First-principles data

When B on In's site next to interstitial H in zinc-blende InP (space group F-43m) (charge -1, atom: P with 3 In at 2.52 Å, 2.3 Å from the defect) is calculated with r2SCAN, the net Bader charge on P in the ground state is -0.73 e and the Bader charge difference Δq of P (defective minus pristine crystal) is 0.09 e.
We ran r2SCAN on r2SCAN+rVV10 geometries on a P atom (in C4H10O3P; bonded to 3 O and C) of reacted BuPO3H2 (split into C4H10O3P (on Mo) and H (on O)) on 0.5 ML O(3-fold hollow)/Mo(110)-(2×1) (adsorbed at a surface density of 0.55 × 10¹⁴ per cm²) (remark: other products may be lower) and found that its net Bader charge of the phosphorus atom in the ground state is 3.44 e, its final-state partial charge on P from Bader analysis, including the charge of the core hole is 2.73 e and its screening electrons gained by the adsorbate with the core hole (Bader count, which overstates charge transfer) is 0.37.
We ran r2SCAN on Ir on Ga's site in zinc-blende GaP (space group F-43m) (charge +2) and found that its average Bader charge of 4 P atoms 2.3 Å from the defect center is -0.45 e and its average Bader charge of 11 Ga atoms 3.9 Å from the defect center is 0.78 e.
When a P_i center in tetragonal NbAl3 (space group I4/mmm, tetragonal) (preferred site, P with 5 Al and 3 Nb as neighbors, host Al displaced from regular lattice positions) is calculated with r2SCAN, the partial charge on phosphorus from Bader analysis is -2.62 e and the volume of the P atom's Bader basin is 22.4 Å3.